DFT-LDA run on palladium selenide (Pd2Se3) (R-3c), point defect Pd_Se^{×}, 30-atom host supercell finished: density of states within about 0.4 eV of the Fermi energy = 0.540 states/eV per atom
HLE17 run on lutetium platinum arsenide (LuPtAs) (P63/mmc), point defect Si_As, with 25% silicon finished: density of states within about 0.4 eV of the Fermi energy = 0.297 states/eV per atom
SOGGA run on Pt8PdAl2 (P-1), neutral Al vacancy, 33-atom cell finished: density of states within about 0.4 eV of the Fermi energy = 0.832 states/eV per atom
DFT-LDA run on pyrite-type palladium diselenide, point defect Y_Pd, 1 out of 8 finished: density of states within about 0.4 eV of the Fermi energy = 0.568 states/eV per atom
rVV10 run on Bi2Te3-type In2Te3 (R-3m), Sb substituting for Te (6-fold site), 1 in 21 finished: density of states within about 0.4 eV of the Fermi energy = 0.451 states/eV per atom
HSE run on La2AgBi intermetallic (P4/mmm), point defect La_i^{×}, 32-atom host supercell finished: density of states within about 0.4 eV of the Fermi energy = 0.721 states/eV per atom
HSEsol run on SrMg4Zn intermetallic (Pmma), point defect Sr_Mg^{×} (next to 8 Mg, 2 Sr and 2 Zn), 24-atom host supercell finished: density of states within about 0.4 eV of the Fermi energy = 0.423 states/eV per atom
DFT-LDA run on Hf3RhCu2Al3 (P31m) finished: density of states within about 0.4 eV of the Fermi energy = 0.671 states/eV per atom
DFT-LDA run on NbRh intermetallic (Pmma) finished: density of states within about 0.4 eV of the Fermi energy = 0.914 states/eV per atom
r²SCAN run on NbGeTe4, point defect Va_Ge^{×} in a sheet, 36-atom host supercell finished: density of states within about 0.4 eV of the Fermi energy = 0.347 states/eV per atom
HISS run on Hf4MnRh3 intermetallic (P4/mmm) finished: density of states within about 0.4 eV of the Fermi energy = 0.428 states/eV per atom
HISS run on Ti2Ni intermetallic (Fd-3m), point defect W_Ti (6-fold site), 1 out of 16 finished: density of states within about 0.4 eV of the Fermi energy = 0.461 states/eV per atom
GGA-PBEsol run on Hf6PtSn intermetallic (Pm-3), point defect Va_Pt^{×}, 32-atom host supercell finished: density of states within about 0.4 eV of the Fermi energy = 0.947 states/eV per atom
HSE12s run on VIr2Co (P4/mmm), Ti substituting for V, 1 in 8 finished: density of states within about 0.4 eV of the Fermi energy = 0.355 states/eV per atom
GGA-PBEsol run on yttrium hexaboride (Pm-3m), point defect Sb_Y, 1 out of 8 finished: density of states within about 0.4 eV of the Fermi energy = 0.192 states/eV per atom
SOGGA11 run on strontium iridium indium antimonide (Sr2Ir4InSb3) (C222) finished: density of states within about 0.4 eV of the Fermi energy = 0.551 states/eV per atom
TM run on hafnium zirconium carbide (Hf2ZrC3) (P-3m1), point defect Nb_Zr, with 25% niobium finished: density of states within about 0.4 eV of the Fermi energy = 0.183 states/eV per atom
HISS run on TiIrAl5 intermetallic (P4/mmm), point defect Ru_Ir, 1 out of 4 finished: density of states within about 0.4 eV of the Fermi energy = 0.266 states/eV per atom
r²SCAN run on manganese iron gallium carbide (Mn2FeGaC) (P4/mmm), point defect Fe_Ga^{×}, 30-atom host supercell finished: density of states within about 0.4 eV of the Fermi energy = 0.462 states/eV per atom, near-EF spin polarization = -20.01 %, total magnetic moment per cell = 53.99 μB, highest spin moment of any atom = 3.163 μB
r²SCAN run on InSb-IV (Cmcm) finished: density of states within about 0.4 eV of the Fermi energy = 0.309 states/eV per atom
N12 run on Sr3RuO6 (R-3) finished: density of states within about 0.4 eV of the Fermi energy = 0.411 states/eV per atom, near-EF spin polarization = 82.51 %, highest spin moment of any atom = 1.313 μB
r²SCAN run on YZrZn4 intermetallic (F-43m) finished: density of states within about 0.4 eV of the Fermi energy = 0.897 states/eV per atom
GGA-PBEsol run on Y4InSnC2 (P-6m2), Ge substituting for In, 1 in 4 finished: density of states within about 0.4 eV of the Fermi energy = 0.517 states/eV per atom
BEEF-vdW run on MoRh7 (Fm-3m), neutral Rh vacancy (next to 2 Mo and 10 Rh), 32-atom cell finished: density of states within about 0.4 eV of the Fermi energy = 1.202 states/eV per atom